With DFT-PBEsol, we obtain for substitutional Ga on the Co site (GaCo) (site 1 of 2) in Ta2Ru3Co3 (space group Pmm2) (1 in 12) a density of states within about 0.4 eV of the Fermi level of 1.054 states/eV per atom. With r²SCAN+D3(BJ)+SOC, we obtain for substitutional Mg on the Na site (MgNa) in NaTlO2 (space group I41/amd) (1 in 8) (remark: doubtful: it includes the strain energy of another functional's geometry) a substitution energy of -1.7 eV. With M08-SO, we obtain for substitutional Pd on the Si site (PdSi) in magnesium orthosilicate (space group P-3m1) (1 in 6) (remark: doubtful) a calculated widest gap near the Fermi level of 6.382 eV. Experimentally, undoped Mg2SiO4 (forsterite, Pnma) has an optical gap of 7.5 eV (single crystal, onset of absorption, possibly excitonic, band gap may be higher, optical transmission). Calculations on TaTi2Si3 (space group P2/m) with r²SCAN+SOC yield a density of states within about 0.4 eV of the Fermi level of 0.529 states/eV per atom. Calculations on Na2TiNi2S4 (space group C2/m) with DFT-r2SCAN yield a bulk modulus of 62 GPa. With GAM, we obtain for Ta3W2Mo4 (space group P-3m1) a density of states within about 0.4 eV of the Fermi level of 0.541 states/eV per atom. Calculations on Fe substituting for Ge in MnCo2Ge (space group Fm-3m) (1 in 8) with MACE-MPA-0 (machine-learned potential) yield a substitution energy of 1.1 eV. With DFT-r2SCAN, we obtain for HfNb2Si2C5 (space group Cm) a density of states within about 0.4 eV of the Fermi level of 0.315 states/eV per atom. With DFT-PBEsol, we obtain for substitutional Cd on the Al site (CdAl) (site 4 of 4) in Pt2AgCuAl4 (space group Pmm2) (1 in 16) a density of states within about 0.4 eV of the Fermi level of 0.254 states/eV per atom. Calculations on the (110) surface of FeRhCoGa (space group F-43m) (8.2 Å film) with HISS (remark: doubtful: it includes the strain energy of another functional's geometry) yield a surface energy of 2.0 J/m2. Calculations on a neutral Br vacancy (next to 4 Na) in Rb2Na3Br5 (space group C2/m) (30-atom cell, from the pure elements) with r²SCAN+rVV10 (remark: doubtful: it includes the strain energy of another functional's geometry) yield a formation energy of 4.5 eV. Calculations on a neutral Si-on-Sn antisite (SiSn) (site 4 of 4) in Sn4Si3Ge5 (space group P3m1) (36-atom cell, from the pure elements) with MS1 (remark: doubtful: it includes the strain energy of another functional's geometry) yield a formation energy of 0.0 eV.